Calculated properties

Crystal  Symmetry  Case  Functional  Remark  Result
monoclinic Ba2MnO3  C2/c, No. 15  lanthanum at the barium position (site 2 of 2), site fraction 1/8  DFT (PBEsol)  not the ground state  total spin moment ms of the cell 19 μB; maximum site-projected spin moment 3.766 μB
monoclinic La2Ti2SiO9  C2/m, No. 12  vanadium at the titanium position (site 1 of 2), site fraction 1/4  PBEsol+SOC  doubtful  total spin moment ms of the cell 0.997 μB